Computed values

At the PBEsol level, ordered Ga0.5Al0.5P in R3m, no. 160 (in the GaAlAs2 lattice) shows a ⟨dNN⟩ of 2.454 angstrom and a mean bond length between the P site and its 4 nearest neighbours of 2.454 angstrom.
At the PBEsol level, Pd3Sn in Pm-3m, no. 221 (in the Ni3Sn lattice) shows a ⟨dNN⟩ of 2.600 angstrom and a mean bond length between the Pd site and its 12 nearest neighbours of 2.600 angstrom.
According to PBEsol, MgSnO3 in R-3, no. 148 (in the MgTiO3 lattice) has a ⟨dNN⟩ of 1.969 angstrom and a mean bond length between the Sn site and its 6 nearest neighbours of 2.042 angstrom.
At the PBEsol level, PdB in Pnma (on the lattice of CoB) shows a ⟨dNN⟩ of 1.914 angstrom and a mean bond length between the Pd site and its 7 nearest neighbours of 2.098 angstrom.
According to r2SCAN, CaIr2 in Fd-3m (on the lattice of SrIr2) has a ⟨dNN⟩ of 2.878 angstrom and a mean bond length between the Ca site and its 16 nearest neighbours of 3.226 angstrom.
At the PBEsol level, CuGaTe2 in I-42d, no. 122 (in the CuInTe2 lattice) shows a ⟨dNN⟩ of 2.655 angstrom and a mean bond length between the Ga site and its 4 nearest neighbours of 2.729 angstrom.
According to r2SCAN, rock-salt ScN (-3.6% (001) biaxial strain, out-of-plane dimension fixed) has a ⟨dNN⟩ of 2.168 angstrom, a shortest N–neighbor distance in the first coordination shell of 2.168 angstrom and a longest N bond length in the first coordination shell of 2.249 angstrom.
At the PBEsol level, YPt3 in Pm-3m (on the lattice of ScPt3) shows a ⟨dNN⟩ of 2.795 angstrom and a mean bond length between the Y site and its 12 nearest neighbours of 2.795 angstrom.
At the PBEsol level, rhombohedral Sb in R-3m, no. 166 (+2% (0001) biaxial strain, out-of-plane dimension fixed) shows a ⟨dNN⟩ of 2.952 angstrom, a shortest Sb–neighbor distance in the first coordination shell of 2.952 angstrom and a longest Sb bond length in the first coordination shell of 2.952 angstrom.
At the PBEsol level, MgO in Fm-3m (-3.6% biaxial strain in the (111) plane, other dimensions held) shows a ⟨dNN⟩ of 2.058 angstrom, a shortest O–neighbor distance in the first coordination shell of 2.058 angstrom and a longest O bond length in the first coordination shell of 2.058 angstrom.
According to PBEsol, In2AlN3 in P3m1 (on the lattice of Ga2AlN3) has a ⟨dNN⟩ of 1.884 angstrom and a mean bond length between the In site and its 4 nearest neighbours of 1.986 angstrom.
According to r2SCAN, CdSnSe2 in P-4m2, no. 115 (in the CdZnSe2 lattice) has a ⟨dNN⟩ of 2.512 angstrom and a mean bond length between the Sn site and its 4 nearest neighbours of 2.650 angstrom.
At the PBEsol level, NbCu2Ir in P4/mmm, no. 123 (in the NbRu2Ir lattice) shows a ⟨dNN⟩ of 2.728 angstrom and a mean bond length between the Cu site and its 12 nearest neighbours of 2.730 angstrom.
According to PBEsol, NbTa2C3 in I4/mmm, no. 139 (in the ZrTa2C3 lattice) has a ⟨dNN⟩ of 2.234 angstrom and a mean bond length between the Nb site and its 6 nearest neighbours of 2.262 angstrom.
At the PBEsol level, ZrCu2Al in Fm-3m (on the lattice of ZrPd2Al) shows a ⟨dNN⟩ of 2.765 angstrom and a mean bond length between the Cu site and its 8 nearest neighbours of 2.765 angstrom.
At the PBEsol level, B1 NbC (+1.6% (001) biaxial strain, out-of-plane dimension fixed) shows a ⟨dNN⟩ of 2.225 angstrom, a shortest Nb–neighbor distance in the first coordination shell of 2.225 angstrom and a longest Nb bond length in the first coordination shell of 2.261 angstrom.
At the PBEsol level, YPO4 in I41/amd, no. 141 (in the YVO4 lattice) shows a ⟨dNN⟩ of 1.710 angstrom and a mean bond length between the P site and its 4 nearest neighbours of 1.570 angstrom.
According to PBEsol, Pt2Cu in P-3m1 (on the lattice of Al2Cu) has a ⟨dNN⟩ of 2.560 angstrom and a mean bond length between the Pt site and its 12 nearest neighbours of 2.749 angstrom.
At the PBEsol level, Ti2CGe MAX phase in P63/mmc, no. 194 (+3% (0001) biaxial strain, out-of-plane dimension fixed) shows a ⟨dNN⟩ of 2.297 angstrom, a shortest C–neighbor distance in the first coordination shell of 2.140 angstrom and a longest C bond length in the first coordination shell of 2.140 angstrom.
At the PBEsol level, defect chalcopyrite CdGa2Se4 (in the CdAl2Se4 lattice) shows a ⟨dNN⟩ of 2.454 angstrom and a mean bond length between the Ga site and its 4 nearest neighbours of 2.424 angstrom.
At the PBEsol level, RhNiTi2 in P4/mmm, no. 123 (in the RhNiAl2 lattice) shows a ⟨dNN⟩ of 2.510 angstrom and a mean bond length between the Ti site and its 14 nearest neighbours of 2.699 angstrom.
At the PBEsol level, B2AsSb in P-4m2, no. 115 (+3% (100) biaxial strain, out-of-plane dimension fixed) shows a ⟨dNN⟩ of 2.177 angstrom, a shortest Sb–neighbor distance in the first coordination shell of 2.258 angstrom and a longest Sb bond length in the first coordination shell of 2.283 angstrom.
According to PBEsol, KYS2 in R-3m (on the lattice of KBiS2) has a ⟨dNN⟩ of 2.890 angstrom and a mean bond length between the Y site and its 6 nearest neighbours of 2.774 angstrom.
According to PBEsol, zinc-blende BP (uniaxially strained by +1.5% along [111], zero transverse strain) has a ⟨dNN⟩ of 1.962 angstrom, a shortest P–neighbor distance in the first coordination shell of 1.962 angstrom and a longest P bond length in the first coordination shell of 1.979 angstrom.
At the PBEsol level, GeS2 in I-42d, no. 122 (in the GeSe2 lattice) shows a ⟨dNN⟩ of 2.253 angstrom and a mean bond length between the S site and its 2 nearest neighbours of 2.253 angstrom.
At the PBEsol level, SrMg2As2 in P-3m1, no. 164 (remark: doubtful) shows a ⟨dNN⟩ of 2.770 angstrom and a mean bond length between the Mg site and its 4 nearest neighbours of 2.681 angstrom.
According to PBEsol, wurtzite GeC (+2% (0001) biaxial strain, out-of-plane dimension fixed) has a ⟨dNN⟩ of 2.002 angstrom, a shortest C–neighbor distance in the first coordination shell of 2.002 angstrom and a longest C bond length in the first coordination shell of 2.011 angstrom.
According to PBEsol, TiB2 in P6/mmm, no. 191 (in the MgB2 lattice) has a ⟨dNN⟩ of 2.009 angstrom and a mean bond length between the Ti site and its 12 nearest neighbours of 2.485 angstrom.
At the PBEsol level, ordered Hg0.5Cd0.5S in R3m, no. 160 (in the HgZnS2 lattice) shows a ⟨dNN⟩ of 2.427 angstrom and a mean bond length between the Cd site and its 4 nearest neighbours of 2.425 angstrom.
At the PBEsol level, A15 V3Ge in Pm-3n, no. 223 (in the V3Si lattice) shows a ⟨dNN⟩ of 2.394 angstrom and a mean bond length between the Ge site and its 12 nearest neighbours of 2.600 angstrom.
According to PBEsol, PdSiGe in I-4m2, no. 119 (in the PdPtGe lattice) has a ⟨dNN⟩ of 2.516 angstrom and a mean bond length between the Si site and its 10 nearest neighbours of 2.748 angstrom.
According to PBEsol, zinc-blende ZnSe in F-43m (+2% uniaxial strain along [111], other dimensions held) has a ⟨dNN⟩ of 2.451 angstrom, a shortest Se–neighbor distance in the first coordination shell of 2.451 angstrom and a longest Se bond length in the first coordination shell of 2.465 angstrom.